Compound  Space group  System  Method  Remark  Result
Ti2CoPd2Si4  P-3m1  on the lattice of Ti2CoNi2Si4  r2SCAN+rVV10  -  density of states N(E) averaged over approximately EF ± 0.2 eV 0.533 states/eV per atom
Cu3Ni7  C2/m, No. 12  -  r²SCAN  -  density of states N(E) averaged over approximately EF ± 0.2 eV 0.868 states/eV per atom; electron spin polarization in an energy window around EF -62.90 %; maximum local spin moment 0.621 μ_B
TiHf2Se3Te3  P3m1, No. 156  -  LDA  doubtful: the average over energy may be far from the value at the Fermi level itself, and can even change the other way  density of states N(E) averaged over approximately EF ± 0.2 eV 0.280 states/eV per atom
Cr2Re3  P4/mmm, No. 123  -  WC  -  density of states N(E) averaged over approximately EF ± 0.2 eV 1.165 states/eV per atom
Pt3Ni4Cu  I4/mmm  at 10 GPa  rMS-RPBEl  -  density of states N(E) averaged over approximately EF ± 0.2 eV 1.184 states/eV per atom; electron spin polarization in an energy window around EF -58.90 %; maximum local spin moment 0.730 μ_B
SnPt2Y  P6_3/mmc, No. 194  +3% uniaxial strain along [1-100]  LDA  -  density of states N(E) averaged over approximately EF ± 0.2 eV 0.457 states/eV per atom
V6NO  R-3, No. 148  -  LDA  -  density of states N(E) averaged over approximately EF ± 0.2 eV 0.879 states/eV per atom
Sn4B2TeSe  P-6m2  on the lattice of Sn4C2TeSe  MS1  -  density of states N(E) averaged over approximately EF ± 0.2 eV 0.322 states/eV per atom
EuCo4P3  P4/mmm  -  GGA-PBEsol  -  density of states N(E) averaged over approximately EF ± 0.2 eV 0.597 states/eV per atom; electron spin polarization in an energy window around EF 23.33 %; maximum local spin moment 6.663 μ_B
AuPd5Sb  P4/mmm, No. 123  -  GGA-PBEsol  -  density of states N(E) averaged over approximately EF ± 0.2 eV 0.524 states/eV per atom; Hill-averaged shear modulus GH 45.27 GPa; E_VRH 124.7 GPa; elastic stiffness constant C11 201.2 GPa; elastic stiffness constant C12 147.6 GPa; elastic stiffness constant C13 154.8 GPa
Sc3Ni4Zn2  C2/m  -  GGA-PBEsol  -  density of states N(E) averaged over approximately EF ± 0.2 eV 0.569 states/eV per atom
VTi2Si2  P4/mbm, No. 127  -  r²SCAN  -  density of states N(E) averaged over approximately EF ± 0.2 eV 0.495 states/eV per atom
CuPd2Zr  I4/mmm, No. 139  -1.5% biaxial strain in the (110) plane  r²SCAN  -  density of states N(E) averaged over approximately EF ± 0.2 eV 0.383 states/eV per atom; mean carrier speed at the Fermi energy 5.313 10⁵ m/s; strain energy per atom 7.463 meV atom⁻¹; average in-plane stress (tensile positive) -5.097 GPa
TiSc2N3  P-3m1, No. 164  on the lattice of Sc2HfN3  r²SCAN  -  density of states N(E) averaged over approximately EF ± 0.2 eV 0.254 states/eV per atom
TaCoCu4  F-43m  -  SCAN+rVV10  -  density of states N(E) averaged over approximately EF ± 0.2 eV 0.369 states/eV per atom
GePbC  Ima2  at 9 GPa  LDA  -  density of states N(E) averaged over approximately EF ± 0.2 eV 0.372 states/eV per atom